According to HSE06, the (010) facet of sodium platinum sulfide Na2PtS2 [Immm] (6.6 Å thick film) has an ionization energy of 5.35 eV.
According to r2SCAN+D3(BJ)-ATM, a neutral missing oxygen atom (site 2 of 4) in VP2O7 [P1] (40 atoms per supercell) has a net magnetic moment of the simulation cell (spin only) of 4 μ_B and a maximum local spin moment of 0.773 μ_B.
At the r2SCAN+SOC level, the (10-10) facet of YCuZn intermetallic [P-62m] (12.2 Å thick film) (remark: doubtful) shows a DOS within ~0.2 eV of EF of 0.869 states/eV per atom.
At the PBEsol level, the rhodium cobalt nitride RhCo3N [Pm-3m] shows a DOS within ~0.4 eV of EF of 1.230 states/eV per atom, a spin polarization P close to the Fermi level of -47.56 % and a maximum local spin moment of 1.552 μ_B.
According to r2SCAN, a neutral Au-on-Zr antisite in ZrAuGa [P3m1] (54-atom cell) has a mean outward NN displacement Δr around the defect of -0.004 angstrom and a displacement d_max of the most displaced host atom of 0.157 angstrom.
At the HSE06 level, the (110) facet of Sc5Pt4Zn intermetallic [P4/mmm] (9.4 Å thick film) shows a calculated electronic band gap of 0.00 eV.
According to r2SCAN+rVV10, copper-site gold in copper lead fluoride CuPbF6 [P-1] (on 1 of 4 sublattice sites) has a maximum local spin moment of 0.800 μ_B.
At the PBEsol level, Mg2Cd3S4Te [I-4m2] shows a c13 of 47.94 GPa, a c33 of 59.39 GPa, a c44 of 22.67 GPa and a νH of 0.364.
At the r2SCAN level, AlGaPSb [Pm] shows a density ρ of 4.239 g/cm^3, an average nearest-neighbour interatomic distance of 2.439 angstrom, a cell length a of 6.715 angstrom, a b-axis length of 4.092 angstrom, a lattice constant c of 7.111 angstrom and a β (conventional cell) of 90.18 °.
At the HSEsol level, Nb2Au3 [I4/mmm] shows a calculated electronic band gap of 0.00 eV.
According to PBEsol, C substituting for B in β-WB [Cmcm] (1 in 14) has a DOS within ~0.4 eV of EF of 0.395 states/eV per atom.
According to PET-OMat-S (machine-learned potential), YCrFeCoC [Pmmm] has a ΔH_mix relative to YFe2CoC (P4/mmm) and YCr2CoC (P4/mmm) of 6.399 meV per atom.
At the r2SCAN level, a neutral H interstitial in CsGaBiH [P3m1] (36-atom cell, from the pure elements) (remark: doubtful) shows an E_f of 0.78 eV.
At the r2SCAN level, magnesium-site lead in BaCa2Mg2Sn2 intermetallic [R-3m] (on 1 of 8 sublattice sites) shows a DOS within ~0.4 eV of EF of 0.255 states/eV per atom.
According to PBEsol, the (11-20) facet of strontium gold phosphide SrAuP [P63/mmc] (4.3 Å thick film) has an electron affinity (EA) of 2.81 eV.
According to mBEEF, the chromium silicide Cr3Si4 [I4/mmm] has a calculated electronic band gap of 0.00 eV.